Simulation summary

When Ag₇F₁₂Mn (space group P-1) is calculated with r2SCAN+U, the formation energy from the elements is -1.55 eV per atom.
When MgAg2Ga4 (space group Imm2) is calculated with DFT (r2SCAN), the formation energy from the elements is 0.06 eV per atom.
We ran DFT (r2SCAN) on ordered Ta₂.₅Nb₂.₅Mo (space group C2/m) and found that its formation energy from the elements is -0.05 eV per atom.
We ran DFT (r2SCAN) on fcc scandium and found that its formation energy from the elements is 0.07 eV per atom.